Calculated properties

formula & symmetry & case & theory & remark & surface energy [J/m²] \\
\hline
AuCuSn3 & P-1 & (100) surface, 7.7 Å film & HSEsol & doubtful: it includes the strain energy of another functional's geometry & 0.61 \\
LuLaO2 & R-3m & (11-20) surface, 5.1 Å film & HSE06 & doubtful: it includes the strain energy of another functional's geometry & 1.44 \\
(001) monoclinic YMoN$_3$ surface & C2/c, No. 15 & 11.5-Å-thick slab & N12 & doubtful: it includes the strain energy of another functional's geometry & 1.44 \\
(110) chalcopyrite ZnGeN$_2$ surface & - & 4.8-Å-thick slab & WC & doubtful: it includes the strain energy of another functional's geometry & 1.88 \\
(100) monoclinic Au$_8$In surface & C2/m, No. 12 & 17.2-Å-thick slab & HSE12s & doubtful: it includes the strain energy of another functional's geometry & 0.90 \\
(010) orthorhombic TaNb$_2$Mo$_3$ surface & Amm2, No. 38 & 6.4-Å-thick slab & PET-OMAD-S (machine-learned potential) & - & 3.20 \\
Co2SnGe & P21/c & (001) surface, 5.4 Å film & HSE06 & doubtful: it includes the strain energy of another functional's geometry & 0.61 \\
(100) tetragonal FePdNi surface & I4mm, No. 107 & 6.5-Å-thick slab & PET-OMat-S (machine-learned potential) & - & 1.98 \\